Calculated properties

Task: estimate the rev-vdW-DF2 result for a nanosheet of rhombohedral SnSb2S2Te2 in R3m, no. 160 (2 layers thick) (remark: doubtful).
Answer: electron affinity 5.12 eV

Q: What does DFT-PBE give for the (1 0 0) surface plane of tetragonal Sr-Bi compound Sr2Bi in I4/mmm, no. 139 (10.1 Å thick film)?
A: The calculated band gap is 0.00 eV.

Task: estimate the DFT-PBE result for the (10-10) surface plane of trigonal GaAl5N6 (gallium aluminum nitride) in P31m, no. 157 (9.4 Å thick film).
Answer: electron affinity 3.08 eV

Q: What does PW91 give for tetragonal CrZrN2 (chromium zirconium nitride) in P4/mmm, no. 123?
A: The density of states within about 0.2 eV of the Fermi level is 0.347 states/eV per atom, the mean Fermi velocity is 5.858 10⁵ m/s, the spin polarisation near the Fermi level is 13.79 % and the largest spin moment on one atom is 2.521 μB.

Q: What does SCAN give for BaC2N2S2 in C2/c (remark: doubtful: it includes the strain energy of another functional's geometry)?
A: The energy of formation is -0.64 eV/atom.

Q: What does DFT-PBE give for AgNiAl in I4mm?
A: The density of states within about 0.4 eV of the Fermi level is 0.404 states/eV per atom.

Q: What does r2SCAN+D3(BJ) give for the neutral point defect H_i in trigonal NiTeSe in P3m1, no. 156 (27 atoms/cell)?
A: The largest shift of a host atom is 0.404 Å.

Q: What does DFT-PBE give for the neutral point defect Va_N (site 3 of 6) in monoclinic In2GaAl3N6 (indium gallium aluminum nitride) in Cm, no. 8 (36 atoms/cell) (remark: doubtful)?
A: The net spin moment of the cell is 0.337 μB and the largest spin moment on one atom is 0.078 μB.

Q: What does DFT-r2SCAN give for the point defect Sn_Al (11-fold site) in trigonal Pt-Al compound Pt2Al3 in P-3m1, no. 164 (biaxial ε∥ = -0.8% on (0001), doping level 1/27) (remark: doubtful: it includes the strain energy of another functional's geometry)?
A: The substitution energy is 1.58 eV.

Q: What does DFT-r2SCAN give for the point defect Cu_Zn in rhombohedral ordered Hg0.5Zn0.5S in R3m, no. 160 (1 in every 7 substituted)?
A: The lattice constant a is 3.955 Å, the lattice constant c is 19.87 Å, the mean distance from the doped site to its 4 nearest neighbours is 2.326 Å and the change in volume per atom is -1.087 %.

Q: What does DFT (LDA) give for the point defect Cu_Ni in C15 ScNi2 (1 in every 16 substituted)?
A: The density of states within about 0.4 eV of the Fermi level is 0.756 states/eV per atom.

Task: estimate the DFT-PBEsol result for the (100) surface of TeSe5 in C2 (21.0 Å film).
Answer: surface energy 0.36 J/m2

Q: What does RPBE give for the (0 1 0) surface plane of orthorhombic ordered NbAs0.5P0.5 in Imm2, no. 44 (8.5 Å thick film)?
A: The work function is 4.41 eV.

Q: What does DFT (LDA) give for the (1 0 0) surface plane of tetragonal Ga3As2Bi in I-4m2, no. 119 (6.3 Å thick film)?
A: The calculated band gap is 0.00 eV.

Q: What does DFT-HSE06 give for triclinic ordered Hf0.25Ti0.25Zr0.5O2 in P1, no. 1?
A: The calculated band gap is 4.78 eV.

Q: What does DFT-PBE give for C substituting for Si (next to 1 Co, 6 Ni and 6 Si) in CoNi3Si4 in R3 (1 in 16)?
A: The lattice constant a is 6.333 Å, the lattice constant c is 7.701 Å, the mean distance from the doped site to its 13 nearest neighbours is 2.542 Å and the change in volume per atom is -1.238 %.